{"formula": "In3GaAs2P2", "sg": "Amm2", "xc": "DFT-PBE", "formation energy referenced to the Amm2 phases of In₃GaP₄ and In₃GaAs₄ [meV per atom]": 7.245}